{"compound": "the second intermediate in the aqueous cleavage of the Si-O bond of SiF3-OSi(CH3)3 (a cluster model of a silylated oxide or low-k film) by F⁻", "system": "3 further explicit waters, etchant at 1 mol/L, associative path; at this point: adduct", "method": "ωB97M-V/SMD//B3LYP-D4", "Si–O(leaving group) Wiberg bond index": 0.58, "IAO net charge q(Si) of the central atom [e]": 1.97, "leaving O atom charge (IAO) [e]": -1.00}
{"compound": "second transition state in the aqueous cleavage of the Si-O bond of Si(OH)2-O in the ring Si(OH)2O(Si(OH)2O)3 (a cluster model of SiO2) by HF with H3O⁺", "system": "3 further explicit waters, etchant at 1 mol/L, its parts already together, associative path; at this point: H transfer", "method": "ωB97M-V/SMD//B3LYP-D4", "Si–O(leaving group) Wiberg bond index": 0.58, "IAO net charge q(Si) of the central atom [e]": 1.94, "leaving O atom charge (IAO) [e]": -1.03}
{"compound": "the second intermediate in the aqueous cleavage of the Si-O bond of Si(OSi(OH)3)F2-OSi(OH)3 (a cluster model of SiO2) by HF with H3O⁺", "system": "3 further explicit waters, etchant at 1 mol/L, its parts already together, associative path; at this point: adduct", "method": "ωB97M-V/SMD//B3LYP-D4", "Si–O(leaving group) Wiberg bond index": 0.34, "IAO net charge q(Si) of the central atom [e]": 2.06, "leaving O atom charge (IAO) [e]": -0.85}
{"compound": "the second intermediate in the aqueous cleavage of the Si-O bond of Si(OSiH3)2F-OSiH3 (a cluster model of SiO2) by water (helped by ethylenediamine)", "system": "3 further explicit waters, etchant at 1 mol/L, associative path; at this point: adduct", "method": "ωB97M-V/SMD//B3LYP-D4", "Si–O(leaving group) Wiberg bond index": 0.49, "IAO net charge q(Si) of the central atom [e]": 1.84, "leaving O atom charge (IAO) [e]": -1.01}
{"compound": "third transition state in the aqueous cleavage of the Si-O bond of Si(OH)3-OB(OH)3⁻ (a cluster model of borosilicate glass) by HF with H3O⁺", "system": "3 further explicit waters, etchant at 1 mol/L, its parts already together, associative path; at this point: H transfer", "method": "ωB97M-V/SMD//B3LYP-D4", "Si–O(leaving group) Wiberg bond index": 0.59, "IAO net charge q(Si) of the central atom [e]": 1.93, "leaving O atom charge (IAO) [e]": -0.79}
{"compound": "intermediate IM2 in the attack of H₃PO₄ on Si(OH)₃-OSi(OH)₃ (a molecular model of SiO₂) leading to Si–O cleavage in water", "system": "3 further explicit waters, etchant at 1 mol/L, associative path; at this point: adduct", "method": "ωB97M-V/SMD//B3LYP-D4", "Si–O(leaving group) Wiberg bond index": 0.38, "IAO net charge q(Si) of the central atom [e]": 1.89, "leaving O atom charge (IAO) [e]": -0.85}
{"compound": "the second intermediate in the aqueous cleavage of the Si-O bond of Si(OSiH3)F2-OSiH3 (a cluster model of SiO2) by HF", "system": "3 further explicit waters, etchant at 1 mol/L, associative path; at this point: adduct", "method": "ωB97M-V/SMD//B3LYP-D4", "Si–O(leaving group) Wiberg bond index": 0.44, "IAO net charge q(Si) of the central atom [e]": 2.03, "leaving O atom charge (IAO) [e]": -0.86}
{"compound": "the third transition state in the aqueous cleavage of the Si-O bond of SiF3-OAs(OH)2 (a cluster model of arsenic-doped oxide) by water (helped by H3PO4)", "system": "3 further explicit waters, etchant at 1 mol/L, associative path; at this point: H transfer", "method": "ωB97M-V/SMD//B3LYP-D4", "Si–O(leaving group) Wiberg bond index": 0.51, "IAO net charge q(Si) of the central atom [e]": 2.02, "leaving O atom charge (IAO) [e]": -0.85}
{"compound": "fourth transition state in the aqueous cleavage of the Si-O bond of SiF3-OSiH3 (a cluster model of SiO2) by water (helped by NH3)", "system": "3 further explicit waters, etchant at 1 mol/L, associative path; at this point: 3 H transfers", "method": "ωB97M-V/SMD//B3LYP-D4", "Si–O(leaving group) Wiberg bond index": 0.47, "IAO net charge q(Si) of the central atom [e]": 1.91, "leaving O atom charge (IAO) [e]": -0.99}
{"compound": "second intermediate in the aqueous cleavage of the Si-O bond of Si(OPO(OH)2)(OSiH3)2-OSiH3 (a cluster model of SiO2) by water", "system": "3 further explicit waters, in pure water, associative path; at this point: adduct", "method": "ωB97M-V/SMD//B3LYP-D4", "Si–O(leaving group) Wiberg bond index": 0.64, "IAO net charge q(Si) of the central atom [e]": 1.87, "leaving O atom charge (IAO) [e]": -0.99}
{"compound": "second intermediate in the aqueous cleavage of the Si-O bond of Si(OSiH3)(OH)2-OSiH3 (a cluster model of SiO2) by water (helped by H2PO4⁻)", "system": "3 further explicit waters, etchant at 1 mol/L, associative path; at this point: adduct", "method": "ωB97M-V/SMD//B3LYP-D4", "Si–O(leaving group) Wiberg bond index": 0.53, "IAO net charge q(Si) of the central atom [e]": 1.86, "leaving O atom charge (IAO) [e]": -1.01}
{"compound": "first intermediate in the aqueous cleavage of the Si-O bond of Si(OSiH3)(OH)F-OSiH3 (a cluster model of SiO2) by water (helped by H3PO4)", "system": "3 further explicit waters, etchant at 1 mol/L, associative path; at this point: adduct", "method": "ωB97M-V/SMD//B3LYP-D4", "Si–O(leaving group) Wiberg bond index": 0.69, "IAO net charge q(Si) of the central atom [e]": 1.92, "leaving O atom charge (IAO) [e]": -1.02}
{"compound": "intermediate in the aqueous cleavage of the Si-O bond of Si(OH)2-O in the ring Si(OH)2O(SiH2O) (a cluster model of strained SiO2) by HF with H3O⁺", "system": "3 further explicit waters, etchant at 1 mol/L, its parts already together, associative path; at this point: adduct", "method": "ωB97M-V/SMD//B3LYP-D4", "Si–O(leaving group) Wiberg bond index": 0.45, "IAO net charge q(Si) of the central atom [e]": 1.92, "leaving O atom charge (IAO) [e]": -1.00, "Wiberg bond index of the newly formed Si–F bond": 0.53}
{"compound": "first transition structure for hydrolytic scission of the Si-O bond of Si(OSiH₃)(OH)₂-OSiH₃, a molecular model of SiO₂, in water", "system": "3 further explicit waters, in pure water, associative path; at this point: Si-O forms", "method": "ωB97M-V/SMD//B3LYP-D4", "Si–O(leaving group) Wiberg bond index": 0.69, "IAO net charge q(Si) of the central atom [e]": 1.90, "leaving O atom charge (IAO) [e]": -1.02, "Wiberg index for the partially formed Si-O bond": 0.22}
{"compound": "first intermediate in the aqueous cleavage of the Si-O bond of Si(OSiH3)2Cl-OSiH3 (a cluster model of SiO2) by water (helped by H3PO4)", "system": "3 further explicit waters, etchant at 1 mol/L, associative path; at this point: adduct", "method": "ωB97M-V/SMD//B3LYP-D4", "remark": "a structure keeps a stray imaginary mode", "Si–O(leaving group) Wiberg bond index": 0.74, "IAO net charge q(Si) of the central atom [e]": 1.80, "leaving O atom charge (IAO) [e]": -1.00}
{"compound": "second transition state in the aqueous cleavage of the Si-O bond of Si(CH3)3-OSiH3 (a cluster model of a low-k organosilicate) by water (helped by H2SO4)", "system": "3 further explicit waters, etchant at 1 mol/L, its parts already together, associative path; at this point: Si-O breaks and H transfer", "method": "ωB97M-V/SMD//B3LYP-D4", "Si–O(leaving group) Wiberg bond index": 0.20, "IAO net charge q(Si) of the central atom [e]": 1.51, "leaving O atom charge (IAO) [e]": -0.87}